| Formula | Symmetry | Case | Theory | Remark | Result |
|---|---|---|---|---|---|
| hexagonal potassium hexafluorogermanate | No. 186 | - | DFT (r2SCAN) | - | maximum Pockels coefficient r_max 0.26 pm/V; largest EO figure of merit n³r 0.74 pm/V; largest n³r divided by the dielectric constant along the field 0.12 pm/V |
| trigonal MgBi2Ba3O9 | No. 164 | - | DFT (r2SCAN) | has imaginary modes; without LO-TO splitting | top zone-centre optical mode 676 cm⁻¹ |
| tetragonal ZnCdHg2S4 | No. 121 | - | DFT (r2SCAN) | signs depend on the cell's orientation | electronic contribution to the electro-optic coefficient r41 3.74 pm/V; electronic contribution to the electro-optic coefficient r63 3.65 pm/V |
| YCuSe2 | C2/m | at 300 K | DFT (r2SCAN) | - | frequency below which phonons contribute 50% of κL in 100 nm grains 45 cm⁻¹; frequency below which phonons contribute 90% of κL in 100 nm grains 116 cm⁻¹ |
| SrZr3O4F6 | Fm-3m | - | DFT (r2SCAN) | without LO-TO splitting | top zone-centre optical mode 674 cm⁻¹ |
| hexagonal CdK6O4 | No. 186 | - | DFT (r2SCAN) | - | elastic stiffness constant C11 62.2 GPa; elastic stiffness constant C12 31.0 GPa; elastic stiffness constant C13 25.0 GPa; elastic stiffness constant C33 64.3 GPa; elastic stiffness constant C44 17.6 GPa |
| Ga2TeS2 | I41md | at 600 K | r2SCAN+rVV10 | - | κph ∥ a 2.0 W/m·K; lattice thermal conductivity κl in the b direction 2.0 W/m·K; lattice thermal conductivity along the c axis 2.2 W/m·K |
| hexagonal Ti2MnBa3O9 | No. 186 | temp. 600 K | r2SCAN+U | - | frequency below which phonons contribute 50% of κL in 100 nm grains 63 cm⁻¹; frequency below which phonons contribute 90% of κL in 100 nm grains 252 cm⁻¹ |